Computed values

Compound  System  Method  Remark  Result
α-cristobalite SiO₂(101) surface with 4.9 single silanol groups per nm²  band of the antisymmetric N-C stretch of CH3 bonded to N (mixed with the rock of CH3 bonded to N; bend of OH bonded to Si; the lower in wavenumber of 2 such; one mode per cell) at the reacting site after the step O-H* + HfCp(NMe2)3 → O-Hf(C5H5)(NMe2)2* + HNMe2, computational cell 1.6 nm² in area  DFT-PBEsol  the product may have lower forms  mean bond distance of the stretching bonds 1.463 Å
Si(111) with a full monolayer of OH groups in on-top sites  band of the Si-O stretch of OH bonded to Si (mixed with the motion of the slab's own bonds; one mode per cell), computational cell 1.2 nm² in area  r²SCAN+rVV10  an idealized termination  mean bond distance of the stretching bonds 1.672 Å; Cartesian interatomic force constant along the bond 22.8 eV/Å²